DFT results

triclinic MgV$_6$O$_{14}$(OH)$_2$·2H$_2$O [P1]
functional: r2SCAN+U
average Bader volume per Mg atom: 5.2 Å3
average Bader volume per V atom: 7.2 Å3
average Bader volume per O atom: 15.8 Å3
average Bader volume per H atom: 2.0 Å3

BaIn3Bi4 [C2/m]
functional: r2SCAN+rVV10
formation energy: -0.2 eV/atom

Ti3NbV8 [R3m]
functional: DFT-r2SCAN
electronic DOS at the Fermi energy: 1.74 per eV per atom

monoclinic InCmBr$_6$ [C2]
functional: r2SCAN+rVV10
total moment μ$_{tot}$: 7 μB per formula unit
saturation magnetisation μ_0M_s: 0.31 T

orthorhombic IrRh$_2$O$_6$ [Pnnm]
functional: DFT-HSE06
calculated band gap E$_g$: 0.0 eV

monoclinic HgRb$_2$TeS [P2$_1$/m]
functional: r2SCAN+rVV10
occupation n_4p per Rb atom: 6.0
centroid of the occupied Rb 4p PDOS (E$_{VBM}$ = 0): -10.73 eV
occupation n_5d per Hg atom: 9.9
centroid of the occupied Hg 5d PDOS (E$_{VBM}$ = 0): -6.76 eV
occupation n_5s per Te atom: 1.9
centroid of the occupied Te 5s PDOS (E$_{VBM}$ = 0): -10.51 eV

monoclinic VFeKS$_3$ [P2$_1$/m]
functional: DFT-r2SCAN
mean combined spin moment of each Fe atom and the polarization it induces: 3.57 μ_B
mean combined spin moment of each V atom and the polarization it induces: 1.91 μ_B

cubic BiSr$_2$SbO$_6$ [Pn$\bar{3}$]
functional: DFT-r2SCAN
volumetric mass density: 6.71 g cm⁻³